Computed values

r2SCAN predicts that a CsSbO2(010) slab [C2/c] (terminated by Cs over Sb) has a theoretical gap at face of 2.62 eV.
r2SCAN+rVV10 predicts that BaCaPtAl [R3m] has a net moment of 0.18 μB per atom.
r2SCAN with HSE06 band edges gives Sm_Nd in beta-RbNdMo2O8 (under the most favorable growth conditions for the defect) a formation energy with Fermi level at valence band top (charge 0) of 0.06 eV.
HSE06 gives F on S's site in Cu2MgTiS4 [I-42m] (remark: further charges may be stable) a transition level above valence band (+1/0) of 1.11 eV and a transition level below conduction band (+1/0) of 0.84 eV.
r2SCAN with HSE06 band edges gives N on Se's site in Mg3SeS2 [Immm] (remark: further charges may be stable) an emission width at 300 K (electron capture at charge 0) of 0.59 eV.
r2SCAN predicts that the (010) surface of Sc7Pd2Se2 [Imm2] (ending in half a plane of ScSe2 over Sc) has an outer atoms move out from slab middle (Sc) of -0.29 Å.
In the lab, CuInS2 (I-42d) shows an ionisation energy of 5.05 eV. r2SCAN gives a chalcopyrite copper indium sulfide(110) slab (terminated by S over CuIn, from the bulk band edges) an ionization potential of 5.16 eV.
r2SCAN gives neutral v_Ga in monoclinic gallium oxide (Wyckoff position 4i (0.09, 0, 0.29), Ga-rich limit) a unrelaxed formation energy of 10.30 eV and a change of net moment of 1 μB.
r2SCAN predicts that an isolated Nb impurity in MgPd5P [P4/mmm] (remark: it replaces Mg; with a chemical potential of -2.03 eV for the replaced atom) has a heat of solution from its element of -2.34 eV.
r2SCAN with HSE06 band edges predicts that N on O's site in K3VO3S [P21/m] (site 2e at 0.69 0.25 0.52) (remark: further charges may be stable) has a unpaired electrons (charge 0) of 1 and a unpaired electrons (charge -1) of 0.00.
r2SCAN predicts that neutral v_O in pyrochlore praseodymium ruthenate (Wyckoff position 48f (0.42, 0.12, 0.12), in the O-rich limit) has a unrelaxed formation energy of 4.60 eV and a change of net moment without 4f moments of 0.0 μB.
HSE06 predicts that the (100) surface of K2Zn2Si8O19 [C2] (ending in O over ZnSiO, from the bulk band edges) has an ionization potential of 7.59 eV.
r2SCAN predicts that the (101) surface of IrAl4Ge [I41/amd] (ending in Ge over 2 Al) has a work function of 4.92 eV.
r2SCAN+rVV10 gives Be2(AsO4)(OH)·2H2O [P2_1/c] a layer electron affinity of 1.50 eV, a layer thickness between outermost nuclei of 6.89 Å, a layer spacing in the crystal of 5.73 Å and a shortest contact between layers of 1.62 Å.
HSE06 predicts that Li_i in yttrium(III) selenide [Fddd] has a transition level above valence band (+1/0) of 2.05 eV and a transition level below conduction band (+1/0) of 0.03 eV.
r2SCAN+rVV10 predicts that MnCrS4 [P2/m] has a nearest neighbours (Mn–S) of 2.34 Å and a nearest neighbours (Cr–S) of 2.36 Å.